First-principles data

compound; case; method; remark; Ga 2p core-level binding energy shift relative to the Ga average in the defect-free film [eV]
amorphous InGaZnO4; "Ga atom (neighbours O at 1.79, 1.85 and 1.89 Å; H at 1.61 Å; nearest metal Ga at 2.99 Å; 1.61 Å from the defect) at an O vacancy holding one H (charge +1; as H on metal; the missing O was bonded to 1 In, 1 Ga and 2 Zn; nearest metals Ga at 1.9 Å, Zn at 2.3 Å, Zn at 2.4 Å, In at 2.5 Å and Zn at 3.2 Å)"; LAK ΔSCF on r2SCAN geometries; "not checked against measurements; a learned potential made the glass; without the cell's charged background, about 0.2 eV higher per unit of positive charge"; -0.10